At the hybrid DFT (HSE06) level, Tl2Ba2Pb2Mg3Ge4S16 in I-42d shows a computed E_gap of 3.21 eV. At the revTPSS level, Y4InAlSi4 in P4/m shows a computed E_gap of 0.00 eV. At the DFT (r2SCAN) level, PdAu2Po3Te3 in P31m shows a computed E_gap of 0.00 eV. At the HSE06+D3 level, HfSeS2 in P21/m shows a computed E_gap of 1.17 eV. At the hybrid DFT (HSE06) level, SrLaTa2O3N3 in Pmc21 shows a computed E_gap of 2.44 eV. At the TASK level, ZrNH in P-62m shows a computed E_gap of 1.73 eV. According to DFT (r2SCAN), BaCaSn2Te2O12 in P312 has a computed E_gap of 3.48 eV. According to hybrid DFT (HSE06), NaReN2 in P63/mmc has a computed E_gap of 0.70 eV. At the hybrid DFT (HSE06) level, SnIrO4 in Cmmm shows a computed E_gap of 1.02 eV. According to hybrid DFT (HSE06), Li3Nd2(BO3)3 in P21/c (remark: 4f levels left out) has a computed E_gap of 6.50 eV. According to hybrid DFT (HSE06), Na4Sr(CN2)3 in Im-3m has a computed E_gap of 4.31 eV. At the hybrid DFT (HSE06) level, Ba4Ta6O19 in I23 shows a computed E_gap of 3.40 eV.